ordered Sn$_{0.1}$Ge$_{0.6}$Si$_{0.3}$ (space group Cm, #8) was studied in r2SCAN+rVV10 (remark: doubtful: it includes the strain energy of another functional's geometry), where its heat of formation equals 0.0 eV atom⁻¹. Within GGA-PBE, ordered Si$_{0.5}$Ge$_{0.5}$ (space group P3m1, #156) (remark: doubtful: it includes the strain energy of another functional's geometry) is found to have a heat of formation of 0.0 eV atom⁻¹. Within PBEsol+D3, ordered Ga$_{0.5}$Al$_{1.5}$O$_3$ (space group R$\bar{3}$, #148) (ordered, space group R$\bar{3}$, 12% unlike pairs) (remark: doubtful: it includes the strain energy of another functional's geometry) is found to have a heat of formation of -2.8 eV atom⁻¹. Within GGA-PBE, TiMoN2 (space group P-3m1) is found to have a heat of formation of -1.0 eV atom⁻¹. Within LDA, SnSi2CGe2 (space group I-4m2) (remark: doubtful: it includes the strain energy of another functional's geometry) is found to have a heat of formation of 0.4 eV atom⁻¹. Within GGA-PBEsol, Mg3NiSi2O8 (space group Pmc21) is found to have a heat of formation of -2.6 eV atom⁻¹. Zr3TiN4 (space group R-3m) was studied in GGA-PBEsol, where its heat of formation equals -1.9 eV atom⁻¹. Within TPSS, ordered CdS$_{0.5}$Se$_{0.5}$ (space group P4/mmm, #123) (starting from the P4/mmm structure) is found to have a heat of formation of -0.5 eV atom⁻¹. Within PET-OMAD-S (machine-learned potential), Bi$_2$Pt$_3$ (space group P$\bar{3}$m1, #164) is found to have a heat of formation of -0.1 eV atom⁻¹. BeS$_2$SeZn$_2$ (space group P3m1, #156) was studied in MACE-MPA-0 (machine-learned potential), where its heat of formation equals -0.8 eV atom⁻¹. Within r²SCAN, TiNbH4 (space group R-3m) (remark: doubtful: it includes the strain energy of another functional's geometry) is found to have a heat of formation of -0.4 eV atom⁻¹. Within PET-OMAD-S (machine-learned potential), Cd$_4$PbS$_4$Se (space group I$\bar{4}$m2, #119) is found to have a heat of formation of -0.5 eV atom⁻¹. TaNbC2 (space group P-6m2) was studied in GGA-PBE (remark: doubtful: it includes the strain energy of another functional's geometry), where its heat of formation equals -0.2 eV atom⁻¹. Within GGA-PBE, AuSn$_3$ (space group Fm$\bar{3}$m, #225) is found to have a heat of formation of 0.1 eV atom⁻¹. Within GGA-PBEsol, B$_6$N$_5$P (space group Cm, #8) is found to have a heat of formation of -0.8 eV atom⁻¹. Within GGA-PBEsol, As$_2$Sb$_2$SeTe$_5$ (space group Pm, #6) (remark: doubtful: it includes the strain energy of another functional's geometry) is found to have a heat of formation of 0.0 eV atom⁻¹. diaspore (AlHO$_2$) (space group Pnma, #62) was studied in GGA-PBEsol, where its heat of formation equals -2.4 eV atom⁻¹. In experiments on it, the formation enthalpy is -2.591 eV/atom (α, orthorhombic, 298.15 K). AsIn$_4$P$_2$Sb (space group C2, #5) was studied in r²SCAN, where its heat of formation equals -0.3 eV atom⁻¹. ordered Cd$_{0.25}$Zn$_{0.75}$O (space group Imm2, #44) was studied in SevenNet-0 (machine-learned potential), where its heat of formation equals -1.3 eV atom⁻¹. Within vdW-DF-cx, ordered Ge$_{0.25}$Sn$_{0.75}$O (space group P4mm, #99) (remark: doubtful: it includes the strain energy of another functional's geometry) is found to have a heat of formation of -1.4 eV atom⁻¹. AlO$_6$Pb$_2$Ta (space group Pmm2, #25) was studied in r²SCAN, where its heat of formation equals -2.4 eV atom⁻¹. HfMo$_2$ScW$_2$ (space group Imm2, #44) was studied in PET-MAD-S 1.6 (machine-learned potential), where its heat of formation equals -0.1 eV atom⁻¹. Bi$_2$KO$_4$Rb (space group C2, #5) was studied in PBE+D4, where its heat of formation equals -1.3 eV atom⁻¹. CdMgO$_4$Zn$_2$ (space group P1, #1) (ordered, space group P1, 73% unlike pairs) was studied in SevenNet-l3i5 (machine-learned potential), where its heat of formation equals -1.6 eV atom⁻¹. Ni4SiGe3 (space group Pm) was studied in GGA-PBE (remark: doubtful: it includes the strain energy of another functional's geometry), where its heat of formation equals -0.3 eV atom⁻¹. CdTe$_5$ (space group Pmna, #53) was studied in PET-OMAD-S (machine-learned potential), where its heat of formation equals 0.1 eV atom⁻¹. GaNO$_2$Sr (space group P4/mmm, #123) was studied in GGA-PBE, where its heat of formation equals -1.0 eV atom⁻¹. Within GGA-PBEsol, Hf$_3$InN$_4$ (space group Pm$\bar{3}$m, #221) is found to have a heat of formation of -1.2 eV atom⁻¹. La$_4$O$_{12}$Ti$_3$ (space group R$\bar{3}$, #148) was studied in GGA-PBE, where its heat of formation equals -3.4 eV atom⁻¹. Within AM05, CaO$_3$Ti (space group P4mm, #99) is found to have a heat of formation of -3.3 eV atom⁻¹. In the lab, CaO3Ti (Pnma) shows a formation enthalpy of -1660.6 kJ/mol, or -3.4422 eV/atom (298 K). Cl$_6$HfNb (space group Fm$\bar{3}$m, #225) was studied in RPBE, where its heat of formation equals -1.4 eV atom⁻¹. Cl$_8$HgRb$_4$Zn (space group Pm, #6) was studied in r2SCAN+rVV10 (remark: doubtful: it includes the strain energy of another functional's geometry), where its heat of formation equals -1.8 eV atom⁻¹.